First-principles data

crystal; space group; functional; mean atomic volume [Å³/atom]
CaGaAlSe2S2; #4; r²SCAN+rVV10; 24